Simulation summary

[ZnCl3(H2O)]⁻ in aqueous solution, T-4 geometry, singlet spin state by B3LYP-D4/C-PCM with no outer waters → internuclear distance of the Zn–Cl bond 2.280 Å, distance between zinc and the coordinated water oxygen 2.131 Å